| formula | symmetry | method | result |
|---|---|---|---|
| YPtCuSi2 (yttrium platinum copper silicide) | I-4m2 | DFT (r2SCAN) | C11 230 GPa; C12 72.1 GPa; C13 116 GPa; C33 252 GPa; C44 82.5 GPa; C66 52.0 GPa |
| intermetallic CaY5Bi6 | C2/m | r2SCAN+rVV10 | C44 44.8 GPa; C55 44.7 GPa; C66 31.4 GPa; C15 -18.8 GPa; C25 18.8 GPa; C35 -0.1 GPa |
| Ti6CO3N2 | C2/m | DFT (r2SCAN) | C44 169 GPa; C55 125 GPa; C66 130 GPa; C15 19.4 GPa; C25 -14.9 GPa; C35 -5.7 GPa |
| Lu3NbO7 (lutetium niobium oxide) | P-1 | DFT (r2SCAN) | C45 17.8 GPa; C46 3.2 GPa; C56 3.5 GPa |